Calculated properties

Ca2LaInS4 [Cmmm] by r²SCAN -> E − E(P2/m ordering) -11.83 meV per atom
ZrPtS4 [P2/c] by HSE03+SOC (remark: doubtful: it includes the strain energy of another functional's geometry) -> E − E(P2/m ordering) -19.98 meV per atom
monoclinic Nb2PtV2 [Pm], Pm ordering, 52% unlike pairs by revTPSS (remark: doubtful: it includes the strain energy of another functional's geometry) -> E − E(P2/m ordering) -14.71 meV per atom
triclinic Ba2CaS4Sr [P-1] by LDA (remark: doubtful: it includes the strain energy of another functional's geometry) -> E − E(P2/m ordering) 23.19 meV per atom